r2SCAN+rVV10 predicts that the reaction O-H* + Si2Cl6 → O-Si(SiCl3)Cl2* + HCl (first ligand exchange; SiCl3 = trichlorosilyl) on α-Al2O3(0001) bearing 5.1 terminal OH and 5.1 bridging OH per nm² (hydroxylated) (in-plane supercell area of 1.37 nm²) has a computed E_LUMO − E_HOMO of the thin slab after the step (surface states counted, any volatile product removed) of 5.69 eV. HSE06-D3(BJ)//r2SCAN+rVV10 predicts that the reaction In-O-H* + SiH3(NiPr2) → In-O-SiH3* + HNiPr2 (next cycle's ligand exchange; following O-H* + InMe3 → O-InMe2* + CH4 and then O-InMe2* + H2O → O-InMe(OH)* + CH4 and then O-InMe(OH)* + H2O → O-In(OH)2* + CH4; the grafted In is bonded to one O and one OH of the surface) on α-cristobalite SiO2(101) slab with 4.9 single Si–OH groups per square nanometer of surface (in-plane supercell area of 1.63 nm²) (remark: the starting surface has a lower form) has a computed band gap of the thin slab before the reaction step (surface states included) of 6.17 eV, an E_HOMO (slab, vs. vacuum, before reaction) of -8.52 eV, an E_LUMO of the slab vs. vacuum (before the step) of -2.35 eV and a computed electronic gap of the thin slab model with its surface states in the TS structure of 5.34 eV.